crystal & symmetry & method & remark & excess enthalpy over a mechanical mixture of R3 LiNaPb$_2$Cl$_6$ and R3 LiNaPb$_2$Br$_6$ [meV/atom] \\
\hline
ordered Li$_{0.5}$Na$_{0.5}$PbBr$_{0.5}$Cl$_{2.5}$ & #1 & rev-vdW-DF2 & doubtful: it includes the strain energy of another functional's geometry & 0.993 \\